Calculated properties

CSn13 in No. 119
functional: PET-OMat-S (machine-learned potential)
G_VRH: 19.44 GPa
Hill-averaged Young's modulus: 50.11 GPa
C11: 66.14 GPa
C12: 21.93 GPa
C13: 30.85 GPa
C33: 55.74 GPa

Be4FeGe in No. 216, lattice fixed to that of Be4FeSi
functional: PET-OMat-S (machine-learned potential)
G_VRH: 153.0 GPa
Hill-averaged Young's modulus: 363.7 GPa
C11: 427.4 GPa
C12: 78.09 GPa
C44: 140.1 GPa
ν_H: 0.188